Computed values

At the r2SCAN-D4//ωB97X-D3(BJ) (ωB97X-V for some structures) level, the gas-phase oxidative addition Ru(cymene) + H2S → RuH(cymene)(SH) (cymene: p-cymene) (remark: the same calculation in ωB97M-V missed its lab check on transition metals' reaction enthalpies) shows a reaction enthalpy at 298 K of -279.8 kJ/mol. According to r2SCAN-D4/SMD//B3LYP-D4, the splitting of the Hf–N bond of HfF3-NHHf(OH)3 (a molecular model of the oxidised surface of hafnium nitride) on reaction with HF in water (extra explicit waters: 3, etchant: 1 M, path: new group binds to the metal first) (remark: this method missed its lab check; includes the metal's uptake of water; the metal may hold too few waters; forms with a further bridge, which can be much lower, were left out) has a Gibbs energy of the reactant complex relative to the separated reactants (25 °C) of -174.4 kJ/mol, a Gibbs energy of the first transition state relative to the separated reactants (Hf-F forms, 25 °C) of -139.5 kJ/mol, a Gibbs energy of the intermediate relative to the separated reactants (with the bond whole and a new group other than water on the metal, 25 °C) of -227.9 kJ/mol, a Gibbs energy of the second transition state relative to the separated reactants (Hf-N breaks, 25 °C) of -163.5 kJ/mol and a Gibbs energy of the product complex relative to the separated reactants (25 °C) of -276.2 kJ/mol.